Computed values

At the r2SCAN0 level, W_Li in lithium niobite (LiNbO2) (1/8 substitution) shows a net spin moment of the cell of 1 μB and a largest spin moment on one atom of 1.296 μB.
According to r²SCAN, Au_Rh in IrRh3 (Pm-3m) (1/24 substitution) has a substitution energy of 0.9 eV.
According to rVV10, neutral V_F (2-fold site) in PdHF6 (C2/m) (32-atom simulation cell, with respect to the elemental phases) has a formation energy of 2.4 eV.
According to r²SCAN, SrZn2F6 (C2/m) has a formation energy of -3.1 eV per atom.
According to OFR2, Sr3Mg2Cd2La (I4mm) (remark: doubtful: it includes the strain energy of another functional's geometry) has a formation energy of -0.2 eV per atom.
According to TM, Sc2Se2Te (Immm) has a calculated band gap of 0.8 eV.
According to SevenNet-0 (machine-learned potential), Fe substituting for Cu in Zr5CuSb3 (P63/mcm) (1 in 4) has a substitution energy of 0.3 eV.
According to HSE06, Sn_Si in SiC2N4 (Pn-3m) (x_Sn = 12.5%) (remark: doubtful: the cell isn't fully relaxed) has a calculated widest gap near the Fermi level of 4.726 eV and a calculated gap between filled and empty levels of 4.726 eV.